At the B3LYP-D4/C-PCM level, the intermediate in the aqueous oxidation of the Si-As bond of SiF3-AsH2 (a cluster model of arsenic-doped silicon) by peracetic acid (3 further explicit waters, etchant at 1 mol/L, multistep oxidation; at this point: adduct) shows an internuclear distance of the scissile Si–As bond to the leaving group of 2.391 Å, a silicon–oxygen distance in the new bond of 1.811 Å and a ∠(new bond, bond to LG) of 86 degrees.

According to transition-state theory on RPBE with r²SCAN+rVV10's prefactor, a single Al atom adsorbed at an A-type, square-microfaceted step of Au(111) (remark: the same calculation in r2SCAN+rVV10 missed its lab check on barriers; a lower site may have been missed; the adatom is metastable, as it's lower once it enters or rearranges the surface) has a hop frequency per pathway along the bottom of the step at 25 °C of 19 s⁻¹, a hop frequency per pathway along the bottom of the step at 100 °C of 4100 s⁻¹, a hop frequency per pathway along the bottom of the step at 250 °C of 1.8e+06 s⁻¹ and a hop frequency per pathway along the bottom of the step at 400 °C of 5.4e+07 s⁻¹.

According to DFT (r2SCAN), substitutional Ge on the Si site paired with substitutional C on the Si site (Ge_Si–C_Si) in beta-trisilicon tetranitride (P63/m, No. 176) (lowest-energy structure taken separately for each charge) (remark: not checked against measurements) has a lowest principal value of the force dipole tensor at defect charge q = 0 (positive when it dilates the crystal) of -11.8 eV, an intermediate principal elastic dipole component, charge 0 (sign convention: positive = expansive) of -11.5 eV and an elastic dipole tensor, max. principal value (q = 0, > 0 for expansion) of -9.6 eV.

According to r²SCAN+rVV10, one H2O molecule in Na2Si2O5 (amorphous) (min.-energy site, 1 cell, d(center–nearest atom) = 1.88 Å in pristine glass, min. contact d(H···O) = 1.55 Å) (remark: not checked against measurements; a learned potential made the glass; bonds of the glass change; for the intact gas, which may also react with the glass) has an E(host + dissolved gas) − E(host) − E(free gas) of -1.34 eV and a vibrational zero-point contribution to the solution energy E_sol of 0.12 eV.

According to DFT-PBEsol, Fe_4/GaN(10-10) (clean surface) (before reaction with the surface) (remark: the same calculation in r2SCAN+rVV10 missed its lab check; rests on an intact structure that is metastable against reacting with the surface; the flat form isn't level) has a total energy difference, heaped or upright configuration minus flat-lying configuration of 0.13 eV.

According to r²SCAN+rVV10//rev-vdW-DF2, the reaction Al(CH3CH(CH2)CH3)2(acac)* → Al(CH3CH(CH2)CH3)2* + acac* on Al/Cu-terminated θ-CuAl2(101) (acac: acetylacetonate) (remark: the same calculation in rev-vdW-DF2 missed its lab check) has an activation barrier relative to the adsorbed reactant of 0.08 eV and a TS energy vs. gas-phase reactant of -1.24 eV.

At the ωB97X-D3(BJ) level, gaseous TiCl4(thf) (name: tetrachloro(tetrahydrofuran)titanium) shows a smallest titanium–chlorine internuclear separation (central atom to ligand) of 2.187 Å, a maximum centre-to-ligand Ti–Cl distance of 2.212 Å, a Ti–O distance of 2.208 Å, a smallest angle subtended at titanium by two bonded chlorine atoms of 96 degrees, a max. bond angle Cl-Ti-Cl of 119 degrees and a smallest ∠(Cl–Ti–O) of 83 degrees.

According to r²SCAN+rVV10//rev-vdW-DF2, *CH4 → *CH3 + *H on the Si/Ti-terminated Ti5Si3(0001) facet (remark: the same calculation in rev-vdW-DF2 missed its lab check; run without spin, with rev-vdW-DF2's change with spin added; the program warned about an electronic state) has an activation barrier relative to the adsorbed reactant of 0.45 eV and a TS energy vs. gas-phase reactant of 0.17 eV.